DFT results

| compound | symmetry | case | functional | remark | result |
|---|---|---|---|---|---|
| diamond cubic Si | - | substitutional silver atom, charge -1, spin 1, about C3v symmetry, nucleus: Si with 4 Si at 2.36 Å, 5.94 Å from the atom with the most spin, mean of 6 alike | DD-PBE0 on HSE06 geometries | the ground state is unsure | N↑ − N↓ in the atom's Voronoi cell 0.034 electrons |
| 4H-SiC | P63mc | F on C's site next to a vacancy of Si, 4H polytype, charge 0, spin 1/2, on the hexagonal site of C and the quasi-cubic site of Si, about C1 symmetry, nucleus: F with 2 Si at 1.89 to 1.94 Å, part of the defect, 3.48 Å from the atom with the most spin | DFT-HSE06 | - | N↑ − N↓ in the atom's Voronoi cell 0.001 electrons |
| low quartz (SiO2) | - | substitutional aluminum on the silicon site neighboring substitutional germanium on the silicon site, charge 0, spin 1/2, about C1 symmetry, nucleus: Si with 4 O at 1.59 to 1.62 Å, 3.5 Å from the atom with the most spin | r2SCAN on HSE06 geometries | HSE06, which gave the structure, may spread the hole too far | N↑ − N↓ in the atom's Voronoi cell -0.002 electrons |
| β-Si3N4 | #176 | substitutional gallium on the silicon site, charge 0, spin 1/2, about Cs symmetry, nucleus: Si with 4 N at 1.68 to 1.76 Å, 3.48 Å from the atom with the most spin, mean of 2 alike | PBEsol on HSE06 geometries | - | N↑ − N↓ in the atom's Voronoi cell 0.001 electrons |
| monoclinic HfO2 | P21/c | Ni on Hf's site, charge +2, spin 1, about C1 symmetry, nucleus: Ni with 6 O at 1.84 to 2.01 Å, part of the defect, 1.94 Å from the atom with the most spin | DFT-HSE06 | a lower, rearranged state exists | N↑ − N↓ in the atom's Voronoi cell -0.047 electrons; s-projected spin magnetization within the atom's PAW sphere -0.003 electrons; PAW-sphere p spin population of the atom -0.005 electrons; Nd↑ − Nd↓ in the atom's PAW sphere -0.038 electrons |